Computed values

monoclinic HfO2 in P21/c, C on O's site next to W on Hf's site, charge -1, at a 4-fold site of O, C1 symmetry / r2SCAN / bond length C-W (at the defect): 1.857 Å / net spin moment: 1 μB